Task: estimate the LAK result for Sc3Ir2Ga (space group P4/mmm).
Answer: formation energy -1.02 eV per atom

Task: estimate the DFT (PBEsol) result for TiTaNb2Mo4 (space group R-3m).
Answer: formation energy -0.13 eV per atom

Task: estimate the vdW-DF-C09 result for Ga3AlN2P2 (space group P3m1) (remark: doubtful: it includes the strain energy of another functional's geometry).
Answer: formation energy -0.40 eV per atom

Task: estimate the OFR2 result for V3Ta2TiC6 (space group P4mm).
Answer: formation energy -0.69 eV per atom

Q: What does DFT (PBEsol) give for AgSn2As3 (space group Cc)?
A: The formation energy is 0.01 eV per atom.

Task: estimate the DFT (LDA) result for Hf3SSe3Te2 (space group P3m1).
Answer: formation energy -1.21 eV per atom

Q: What does DFT (LDA) give for Mg2ZnBN3 (space group P63/mmc)?
A: The formation energy is -0.88 eV per atom.

Task: estimate the DFT (PBEsol) result for Sr2CdO2Br2 (space group C2/m).
Answer: formation energy -2.15 eV per atom

Q: What does DFT (PBEsol) give for In5GaAs6 (space group P31m)?
A: The formation energy is -0.20 eV per atom.

Task: estimate the SevenNet-0+D3(BJ) (machine-learned potential) result for HgMg3Te4 (space group Amm2).
Answer: formation energy -0.63 eV per atom

Task: estimate the DFT (r2SCAN) result for V3CrSe8 (space group P-3m1) (remark: doubtful: it includes the strain energy of another functional's geometry).
Answer: formation energy -0.78 eV per atom

Q: What does DFT (r2SCAN) give for HfReB2 (space group Amm2)?
A: The formation energy is -0.60 eV per atom.

Task: estimate the DFT (PBEsol) result for LiSc2AuO2Te2 (space group P-4m2).
Answer: formation energy -1.86 eV per atom

Q: What does WC give for AuCuGa2Te3Se (space group Cm) (remark: doubtful: it includes the strain energy of another functional's geometry)?
A: The formation energy is -0.20 eV per atom.

Q: What does DFT (PBEsol) give for Na2MgSbH (space group P4/mmm)?
A: The formation energy is -0.31 eV per atom.

Task: estimate the hybrid DFT (HSE06) result for Ti2RhPtGa2 (space group P-6m2).
Answer: formation energy -0.91 eV per atom

Q: What does DFT (LDA) give for MgSc2Se2Te2 (space group P1)?
A: The formation energy is -1.10 eV per atom.

Q: What does RPA@r²SCAN give for HfReS2Te2 (space group P3m1) (remark: doubtful: it includes the strain energy of another functional's geometry)?
A: The formation energy is -0.58 eV per atom.

Q: What does DFT (PBEsol) give for Li2SnGeTe4 (space group Fmm2) (remark: doubtful: it relaxed to a cell whose proportions differ from the given one's by over 8%)?
A: The formation energy is -0.40 eV per atom.

Task: estimate the MS2 result for MnNiPdS6 (space group P312) (remark: not the ground state; doubtful: it includes the strain energy of another functional's geometry).
Answer: formation energy -0.41 eV per atom

Task: estimate the hybrid DFT (HSE06) result for KLi2AsS4 (space group I-42m).
Answer: formation energy -0.96 eV per atom

Task: estimate the DFT (PBEsol) result for AcZn2PAs4 (space group I-42m).
Answer: formation energy -0.37 eV per atom

Task: estimate the DFT (PBEsol) result for Zr2Si3C5 (space group Imm2).
Answer: formation energy -0.14 eV per atom

Q: What does PET-OMAD-S (machine-learned potential) give for BeZn4Te5 (space group R3m)?
A: The formation energy is -0.38 eV per atom.